Computed values

With rev-vdW-DF2, we obtain for a sheet of PtSn2NbS8 (space group P2/m) (2-layer stack) (remark: doubtful) a mean density of states in a window of roughly ±0.2 eV centred on E_F of 0.321 states/eV per atom.
Calculations on IrIn (space group C2/m) with PBEsol yield a mean density of states in a window of roughly ±0.2 eV centred on E_F of 0.639 states/eV per atom.
With MVS, we obtain for Cu2Nb3 (space group I4/mmm) a mean density of states in a window of roughly ±0.2 eV centred on E_F of 0.590 states/eV per atom.
Calculations on the (110) surface of Co5Si (space group P4/mmm) (9.1 Å film) with PBEsol yield a mean density of states in a window of roughly ±0.2 eV centred on E_F of 1.102 states/eV per atom, a spin polarization around the Fermi energy of -59.56 % and a maximum atom-resolved spin moment of 1.879 Bohr magnetons.
With HSE06, we obtain for a (10-10) film of AlZn2Y3Mg3 (thickness ≈ 13 Å, indices referred to the ordered cell, Gd substituted for the outermost Y) a mean density of states in a window of roughly ±0.2 eV centred on E_F of 0.513 states/eV per atom, a spin polarization around the Fermi energy of 3.14 % and a maximum atom-resolved spin moment of 7.372 Bohr magnetons.
Calculations on a (100)-oriented surface of GaZn3Pt4 (space group I4/mmm) (4.0 Å slab) with HISS (remark: doubtful) yield a mean density of states in a window of roughly ±0.2 eV centred on E_F of 0.333 states/eV per atom.
With HSE06, we obtain for RhRuNbSc (space group F-43m) a mean density of states in a window of roughly ±0.2 eV centred on E_F of 0.682 states/eV per atom and a mean Fermi velocity ⟨v_F⟩ of 3.783 10⁵ m/s.
With HSE06, we obtain for Ru3Nb5 (space group P4/mmm) a mean density of states in a window of roughly ±0.2 eV centred on E_F of 0.732 states/eV per atom.
Calculations on Ag5Au (space group P4/mmm) with r²SCAN+D3(BJ)+SOC yield a mean density of states in a window of roughly ±0.2 eV centred on E_F of 0.247 states/eV per atom.
With r²SCAN+D4, we obtain for a (110)-oriented surface of Cu2Ag3 (space group I4/mmm) (4.0 Å slab) (remark: doubtful) a mean density of states in a window of roughly ±0.2 eV centred on E_F of 0.267 states/eV per atom.
With r²SCAN+D3(BJ)-ATM, we obtain for ZnAuCa4 (space group P4/mmm) a mean density of states in a window of roughly ±0.2 eV centred on E_F of 0.749 states/eV per atom.
With HSEsol, we obtain for a (100)-oriented surface of TiSi (space group Cmmm) (5.4 Å slab) a mean density of states in a window of roughly ±0.2 eV centred on E_F of 0.430 states/eV per atom.
Calculations on a (100)-oriented surface of NiLaSiN (space group P4/nmm) (7.6 Å slab) with BEEF-vdW yield a mean density of states in a window of roughly ±0.2 eV centred on E_F of 0.590 states/eV per atom.
With HSE06, we obtain for a (10-10) film of RhSr6Sb2 (thickness ≈ 8 Å, indices referred to the ordered cell, Ca substituted for the outermost Sr) a mean density of states in a window of roughly ±0.2 eV centred on E_F of 0.433 states/eV per atom.
Calculations on the (0001) surface of Au3Cu3Ga (space group P63/m) (4.5 Å film) with vdW-DF3-opt1 yield a mean density of states in a window of roughly ±0.2 eV centred on E_F of 0.330 states/eV per atom.
Calculations on a (010)-oriented surface of Mo3W2V3 (space group Immm) (10.9 Å slab) with HSE06 yield a mean density of states in a window of roughly ±0.2 eV centred on E_F of 0.532 states/eV per atom.
Calculations on a (100)-oriented surface of Pd2SrGe2 (space group I4/mmm) (4.4 Å slab) with r²SCAN+rVV10 yield a mean density of states in a window of roughly ±0.2 eV centred on E_F of 0.666 states/eV per atom.
With HSE06, we obtain for a (10-11)-oriented surface of Sn4AgRh2 (space group R-3m) (7.3 Å slab) a mean density of states in a window of roughly ±0.2 eV centred on E_F of 0.400 states/eV per atom.
With r2SCAN, we obtain for a (10-10)-oriented surface of Co2IrTi3 (space group P-3m1) (11.0 Å slab) (remark: doubtful) a mean density of states in a window of roughly ±0.2 eV centred on E_F of 0.670 states/eV per atom, a spin polarization around the Fermi energy of 27.63 % and a maximum atom-resolved spin moment of 1.617 Bohr magnetons.
Calculations on SnZnTi2 (space group I4/mmm) with MS1 yield a mean density of states in a window of roughly ±0.2 eV centred on E_F of 0.665 states/eV per atom and a mean Fermi velocity ⟨v_F⟩ of 3.804 10⁵ m/s.
With WC, we obtain for a (110)-oriented surface of Mn2WSi (space group Fm-3m) (10.1 Å slab) a mean density of states in a window of roughly ±0.2 eV centred on E_F of 0.745 states/eV per atom, a spin polarization around the Fermi energy of -24.34 % and a maximum atom-resolved spin moment of 1.569 Bohr magnetons.
With r2SCAN, we obtain for a (110)-oriented surface of Au2MnMg (space group Fm-3m) (6.8 Å slab) a mean density of states in a window of roughly ±0.2 eV centred on E_F of 0.419 states/eV per atom and a maximum atom-resolved spin moment of 4.471 Bohr magnetons.
With HSE12s, we obtain for a (010)-oriented surface of Co2Sc7S2 (space group Imm2) (13.5 Å slab) a mean density of states in a window of roughly ±0.2 eV centred on E_F of 0.605 states/eV per atom.
With BLYP, we obtain for a (110)-oriented surface of Rh5Mg4Ge (space group P4/mmm) (6.5 Å slab) a mean density of states in a window of roughly ±0.2 eV centred on E_F of 0.814 states/eV per atom.